Simulation summary

When La2Ni4GaAl3 (space group P-4m2) is calculated with HSE06, the volume is 17.5 Å3/atom.